Computed values

At the GGA-PBEsol level, tetragonal GaNi₃ (I4/mmm) (uniaxial strain ∥ [110]: -1.5%) shows a Fermi velocity averaged over the Fermi surface of 1.894 10⁵ m/s, a strain-induced change in total energy of 1.458 meV atom⁻¹ and a uniaxial stress (tension positive) of -2.489 GPa.
At the MS-PBEl level, hexagonal GaSnTi₄ (P6̄m2) (+1% equibiaxial strain in (0001)) shows a mean atomic volume of 17.4 A^3/atom.